First-principles data

We ran r2SCAN+rVV10 on rubidium lithium erbium chloride (RbLiErCl₅) (C2/c) and found that its distance to the next valence band is 0.00 eV.

We ran r²SCAN on BaGe₂P₂ (P4₂mc) and found that its distance to the next valence band is 0.51 eV.

We ran r2SCAN+rVV10 on C₃H₁₂Ag₂Br₂N₆S₃ (P2/c) and found that its distance to the next valence band is 0.00 eV.

When lanthanum selenide (La₂Se₃) (Pnma) is calculated with r2SCAN+rVV10, the distance to the next valence band is 0.18 eV.

When Ag₃Ge₃P₆Sn₂ (I-43m) is calculated with r²SCAN, the distance to the next valence band is 1.15 eV.

When LaAlWO6 (P312) is calculated with r²SCAN, the distance to the next valence band is 0.07 eV.

We ran r2SCAN+rVV10 on C₆H₆LaNO₈S (P-1) and found that its distance to the next valence band is 0.06 eV.

We ran r2SCAN+rVV10 on Br₂Ge₂S₃ (P-1) and found that its distance to the next valence band is 0.00 eV.

We ran r2SCAN+rVV10 on Fr₃NbS₃Te (R3m) and found that its distance to the next valence band is 0.00 eV.

We ran r²SCAN on potassium zirconium tin fluoride (KZrSnF₇) (Pmna) and found that its distance to the next valence band is 0.00 eV.

We ran r2SCAN+rVV10 on CsAuBr2 (R-3m) and found that its distance to the next valence band is 0.00 eV.

When Cs3LiP2O7 (C2221) is calculated with r²SCAN, the distance to the next valence band is 0.00 eV.

When C₁₂H₁₀F₃N₃O (P-1) is calculated with r2SCAN+rVV10, the distance to the next valence band is 0.00 eV.

We ran r²SCAN on NdOF (Pnma) and found that its distance to the next valence band is 0.05 eV.

When strontium praseodymium selenide (SrPr₂Se₄) (I-42d) is calculated with r2SCAN+rVV10, the distance to the next valence band is 0.00 eV.

When F₆HHgK (P-1) is calculated with r²SCAN, the distance to the next valence band is 0.24 eV.

We ran r²SCAN on titanium oxide (TiO₂) (Pnma) and found that its distance to the next valence band is 0.00 eV.

When C17H10AgF5N4O2 (P-1) is calculated with r2SCAN+rVV10, the distance to the next valence band is 0.12 eV.

We ran r²SCAN on cesium rubidium holmium fluoride (Cs₂RbHoF₆) (P2₁/c) and found that its distance to the next valence band is 0.00 eV.

When ordered LiHg₀.₅Zn₀.₅F₃ (R3) is calculated with r²SCAN, the distance to the next valence band is 0.00 eV.

When MgGa2Te4 (I-4) is calculated with r2SCAN+rVV10, the distance to the next valence band is 0.00 eV.

We ran r²SCAN on F₇K₃N₂O₆Sb₂ (C2/m) and found that its distance to the next valence band is 0.04 eV.

We ran r2SCAN+rVV10 on Sr2CdAsP (Cmc21) and found that its distance to the next valence band is 0.08 eV.

We ran r²SCAN on La2CuAlS5 (Cmc21) and found that its distance to the next valence band is 0.04 eV.

When H₄SeTm₂ (R-3m) is calculated with r²SCAN, the distance to the next valence band is 1.69 eV.

When C₇H₆ClFN₂S (P-1) is calculated with r2SCAN+rVV10, the distance to the next valence band is 0.02 eV.

When cesium radium iodide (CsRa₂I₅) (Immm) is calculated with r2SCAN+rVV10, the distance to the next valence band is 0.10 eV.

We ran r2SCAN+rVV10 on SbPoCl (P63mc) and found that its distance to the next valence band is 0.99 eV.

When lanthanum zirconium oxide (La₂ZrO₅) (Pnma) is calculated with r²SCAN, the distance to the next valence band is 0.00 eV.

When AlH2P3O10 (P21/c) is calculated with r²SCAN, the distance to the next valence band is 0.00 eV.

When Ca₂O₉SrTe₃ (P2₁) is calculated with r²SCAN, the distance to the next valence band is 0.13 eV.

When C2H5NaO6P2Zn (P21/c) is calculated with r2SCAN+rVV10, the distance to the next valence band is 0.00 eV.